Vacancy-mediated tin diffusion in Ti2N (dititanium nitride) (space group P42/mnm) (occupying the Ti lattice site, associated with a missing Ti atom) was studied in r²SCAN, where its magnetic moment of the tin atom in the minimum-energy configuration equals 0.0 μ_B, its ground-state relaxation volume equals 3.4 Å^3, its d_min(Sn-Ti) in the lowest-energy configuration equals 2.61 angstrom and its d_min(Sn-N) in the lowest-energy configuration equals 2.86 angstrom.

Within r²SCAN, Sn on Cu's site in CuAl2 (space group I4/mcm) is found to have a magnetic moment on the Sn atom of 0.0 μ_B, a relaxation volume ΔV_rel of 20.0 Å^3, a minimum Sn-Cu distance of 2.47 angstrom and a minimum Sn-Al distance of 2.79 angstrom.